First-principles data

With PET-OMAD-S (machine-learned potential), we obtain for ordered CdS0.25Se0.5Te0.25 (P3m1, no. 156) (+2% biaxial strain in the (0001) plane) a softest optical mode frequency at q = 0 (negative if unstable) of 26.09 1/cm. With PET-OMAD-S (machine-learned potential), we obtain for NbWGe2Si2 (Amm2, no. 38) a softest optical mode frequency at q = 0 (negative if unstable) of 95.54 1/cm. With GFN1-xTB (tight binding), we obtain for CuPt-ordered InGaP2 (R3m) (+1.5% biaxial strain in the (0001) plane) a softest optical mode frequency at q = 0 (negative if unstable) of 54.95 1/cm. Calculations on PbSnS2 (P4/mmm, no. 123) (+3% shear strain between [110] and [001]) with PBEsol yield a softest optical mode frequency at q = 0 (negative if unstable) of -83.66 1/cm.